crystal; space group; system; method; remark; result
orthorhombic Hf2YZr; Pmm2; +2.4% uniaxial strain parallel to [001]; PW91; -; "average DOS within approximately ±0.2 eV of the Fermi level 0.853 states/eV per atom; average Fermi velocity 2.807 10⁵ m/s"
cubic SiV3; -; biaxially strained by +0.5% in the (111) plane; DFT (LDA); -; average DOS within approximately ±0.2 eV of the Fermi level 1.552 states/eV per atom
cubic ordered Mg0.25Zn0.75S; Pm-3m; under an applied pressure of 2.5 GPa; DFT-PBEsol; doubtful; average DOS within approximately ±0.2 eV of the Fermi level 0.089 states/eV per atom
NbIr3; Pm-3m; -; DFT-PBE; -; "average DOS within approximately ±0.2 eV of the Fermi level 0.399 states/eV per atom; average Fermi velocity 5.945 10⁵ m/s; Voigt–Reuss–Hill shear modulus 205.8 GPa; VRH Young's modulus 507.1 GPa; C11 524.1 GPa; C12 210.3 GPa"